First-principles data

Formula  System  Functional  Remark  E_ads for reactive adsorption from the gas phase (negative if exothermic) [eV]
GeCl4/hydroxylated m-HfO2(-111), OH density 2.3 nm⁻² terminal and 2.3 nm⁻² bridging  coverage 0.76 per nm², reacted: split into GeCl3 (on Hf and O) and Cl (on Hf), 1 Ge-Cl bond opened  HSE06-D3//r2SCAN+rVV10  not checked against measurements; other products may be lower  -2.16
SiMeCl3 adsorbed on bare Si(100), with buckled dimers (p(2×2))  coverage 0.85 per nm², reacted: split into SiCH3Cl2 (on Si) and Cl (on Si), 1 Si-Cl bond opened  rev-vdW-DF2//r2SCAN+rVV10  the same calculation in r2SCAN+rVV10 missed its lab check; other products may be lower  -2.34
Si2H6 adsorption complex on OH-covered amorphous InGaZnO4, with 6.9 OH groups/nm²  coverage 0.86 per nm², reacted: split into SiH4 (unbound) and SiH2 (on O), 1 Si-Si and 1 Si-H bonds opened and 1 Si-H bond formed  r2SCAN+rVV10  not checked against measurements; electrons probably enter the slab's conduction band, so it's sensitive to the cell and method; one small patch, and a learned potential made the glass; the surface is metastable, as it has a lower form; other products may be lower  -0.97
SiMeCl3 adsorbed on hydroxylated monoclinic ZrO2(-111), with 4.5 bridging OH per nm²  coverage 0.75 per nm², reacted: split into SiCH3Cl2 (on O and Zr) and Cl (on Zr), 1 Si-Cl bond opened  HSE06-D3//r2SCAN+rVV10  not checked against measurements; other products may be lower  -2.74
Me3In on the clean (10-10) face of GaN  coverage 1.01 per nm², reacted: split into InCH3 (on Ga and N), CH3 (on N) and CH3 (on Ga), 2 In-C bonds opened  r2SCAN+rVV10  not checked against measurements; other products may be lower  -3.51
GaMe3 adsorbed on Mo(110), with half a layer of O in threefold hollows (2×1)  coverage 0.89 per nm², reacted: split into GaC2H6 (on O) and CH3 (on Mo), 1 Ga-C bond opened  rev-vdW-DF2  not checked against measurements; other products may be lower  -1.61
SiCl4 on clean β-Si3N4(0001)  coverage 0.67 per nm², reacted: split into SiCl3 (on N and Si) and Cl (on Si), 1 Si-Cl bond opened  RPBE-D3//r2SCAN+rVV10  not checked against measurements; the surface is metastable, as it has a lower form; other products may be lower  -2.81
AlMe2Cl adsorbed on InP(100)-(2×2), ending in P dimers with one H each  coverage 0.72 per nm², reacted: split into AlCH3Cl (on P) and CH3 (on P), 1 Al-C bond opened  HSE06-D3//r2SCAN+rVV10  not checked against measurements; counts from the monomer, though the vapour can be largely dimers; other products may be lower  -2.41
HBr/W(110), clean surface  coverage 0.88 per nm², reacted: split into Br (on W) and H (on W), 1 Br-H bond opened  r2SCAN+rVV10  this method missed its lab check; other products may be lower  -3.29
Al(NMe2)3 adsorbed on Si0.5Ge0.5(100)-(2×1), with one H on each dimer atom  coverage 0.82 per nm², reacted: 1 of its N on 1 Si, its Al on 1 Ge, inserted into a surface bond, and in the surface 1 Ge-Si bond opened  RPBE-D3//r2SCAN+rVV10  not checked against measurements; one random arrangement of the alloy; counts from the monomer, though the vapour can be largely dimers; other products may be lower  -0.79
HCl adsorbed on Pt(111), with a quarter layer of O in fcc hollows (2×2)  coverage 0.94 per nm², reacted: split into Cl (on Pt) and H (on O), 1 Cl-H bond opened  vdW-DF2  not checked against measurements; other products may be lower  -0.63
HCl on the (111) face of fluorinated bixbyite Y2O3 with 3.1 bridging F/nm²  coverage 0.52 per nm², reacted: split into Cl (on Y) and H (on O), 1 Cl-H bond opened  RPBE-D3//r2SCAN+rVV10  not checked against measurements; other products may be lower  -2.39
GaEt3 adsorbed on bare CoSi2(111), ending in a Si-Co-Si trilayer  coverage 0.91 per nm², reacted: split into GaC4H10 (on Co and Si) and C2H5 (on Si), 1 Ga-C bond opened  rev-vdW-DF2  not checked against measurements; other products may be lower  -2.33
SnCl4 adsorbed on bare Ir(111)  coverage 0.98 per nm², reacted: split into SnCl3 (on Ir) and Cl (on Ir), 1 Sn-Cl bond opened  vdW-DF2  the same calculation in r2SCAN+rVV10 missed its lab check; other products may be lower  -2.38
HfCl4 on the bare IrO2(110) surface  coverage 0.83 per nm², reacted: split into HfCl3 (on Ir and O) and Cl (on Ir), 1 Hf-Cl bond opened  vdW-DF2  the same calculation in r2SCAN+rVV10 missed its lab check; the thin slab distorts; other products may be lower  -4.16
Hf(NMe2)4 adsorbed on bare θ-TaN(0001), ending in Ta  coverage 1.12 per nm², reacted: split into HfC8H22N4 (on Ta) and 2 × H (on Ta), 3 C-H bonds opened and 1 Hf-H bond formed  rev-vdW-DF2  the same calculation in r2SCAN+rVV10 missed its lab check; the surface is metastable, as it has a lower form; other products may be lower  -8.14
HCl adsorbed on α-cristobalite SiO2(101) with 4.9 NH2 per nm²  coverage 0.61 per nm², reacted: split into Cl (unbound) and H (on N), 1 Cl-H bond opened  rev-vdW-DF2//r2SCAN+rVV10  not checked against measurements; the surface is metastable, as it has a lower form; other products may be lower  -0.69
ZnMe2 adsorbed on bare Co(0001)  coverage 1.19 per nm², reacted: split into ZnCH3 (on Co) and CH3 (on Co), 1 Zn-C bond opened  rev-vdW-DF2  the same calculation in r2SCAN+rVV10 missed its lab check; other products may be lower  -1.79
EtSH adsorbed on hydroxylated wurtzite ZnO(0001), with 5.6 bridging OH per nm²  coverage 0.92 per nm², reacted: split into C2H5S (on Zn) and H (on O), 1 S-H bond opened  ωB97M-V//r2SCAN+rVV10  not checked against measurements; the slab has an unscreened polarization field; other products may be lower  -1.87
TiCl4 adsorbed on bare rutile TiO2(110)  coverage 0.87 per nm², reacted: split into TiCl2 (on O) and 2 × Cl (on Ti), 2 Ti-Cl bonds opened  ωB97M-V//r2SCAN+rVV10  not checked against measurements; depends on the slab's thickness; other products may be lower  -2.22
clean alpha-phase Al2O3(0001) substrate after PCl3 adsorption  coverage 0.73 per nm², reacted: split into P (on O) and 3 × Cl (on Al), 3 P-Cl bonds opened  HSE06-D3//r2SCAN+rVV10  not checked against measurements; other products may be lower  -4.93
atomic O adsorbed on 4H-SiC(000-1), with one H on each top C atom  coverage 1.02 per nm², reacted: OH (with H from the surface, on C)  ωB97M-V//r2SCAN+rVV10  not checked against measurements; other products may be lower  -3.86
CH3 on (1×1)-H/Ru(0001), H at fcc sites  coverage 0.99 per nm², reacted: CH4 (with H from the surface, unbound)  rev-vdW-DF2  not checked against measurements; other products may be lower  -2.10
SiMe3(NHSiMe3) adsorbed on bare Rh(111)  coverage 1.01 per nm², reacted: split into Si2C4H13N (on Rh) and 2 × CH3 (on Rh), 2 Si-C bonds opened  r2SCAN+rVV10  this method missed its lab check; other products may be lower  -1.96